Calculated properties

In5GaP4As2 (P3m1), neutral As-on-P antisite defect (As_P) (site 1 of 4), 36-atom cell, from the pure elements
functional: MS0
remark: doubtful: it includes the strain energy of another functional's geometry
formation energy E_f: 0.02 eV